Simulation summary

TiTa₂NbC₄ (P-1, triclinic) was studied in DFT (r2SCAN), where its lattice constant a equals 3.142 Å, its lattice constant b equals 5.439 Å, its lattice constant c equals 5.440 Å, its density equals 10.44 g/cm³, its mean distance to the nearest neighbour equals 2.202 Å and its mean distance from Ti to its 6 nearest neighbours equals 2.209 Å.

Chlorine incorporated on the selenium sublattice (Cl_Se) (site 1 of 2) in Cd₃Hg₃Se₂Te₄ (P1, triclinic) (on 1 of 4 sublattice sites) was studied in r²SCAN+D3(BJ) (remark: doubtful: it includes the strain energy of another functional's geometry), where its substitution energy equals 0.21 eV.

Pb₃Si₂C (I-4m2, tetragonal) was studied in DFT (r2SCAN), where its lattice constant a equals 4.181 Å and its lattice constant c equals 17.87 Å.

ordered Mg₀.₂Zn₀.₈Te (R3m, rhombohedral) was studied in PET-OMat-S (machine-learned potential), where its bulk modulus equals 39 GPa.

Nb₃AsP₂ (Cm, monoclinic) was studied in DFT (r2SCAN) (remark: doubtful: it includes the strain energy of another functional's geometry), where its formation energy equals -0.99 eV per atom.

the (11-20) NiAs-type NiTe surface (P6₃/mmc, hexagonal) (t_film = 9.9 Å) was studied in DFT (PBEsol), where its work function equals 4.64 eV.

O substituting for F in Sr2SbF (P4/mmm) (25% O) was studied in DFT (PBE), where its calculated gap between filled and empty levels equals 0.000 eV.

Within DFT (PBEsol), Cd2Hg4S3Te3 (P3m1) is found to have a formation energy of -0.25 eV per atom.

the (0001) alpha-Zr surface (P6₃/mmc, hexagonal) (t_film = 15.4 Å) was studied in DFT (LDA), where its density of states within about 0.2 eV of the Fermi level equals 1.295 states/eV per atom.

Ga2AlSb3 (C2221) was studied in SevenNet-0+D3(BJ) (machine-learned potential), where its formation energy equals -0.09 eV per atom.

ordered Hf₀.₅Zr₃.₅CN₃ (Pm, monoclinic) was studied in PET-OMAD-S (machine-learned potential), where its shear modulus (Hill average) equals 141.5 GPa, its Young's modulus (Hill average) equals 352.9 GPa, its highest zone-centre vibration of the computed cell equals 620.0 cm⁻¹, its energy of mixing from Hf4CN3 and Zr4CN3 in the R-3m structure equals 0.210 meV/atom, its Poisson's ratio (Hill average) equals 0.247 and its longitudinal speed of sound in a polycrystal equals 7.247 km/s.

Within DFT (PBE), KSi₃P₃ (Pnma, orthorhombic) is found to have a volume of 24.0 Å³ per atom.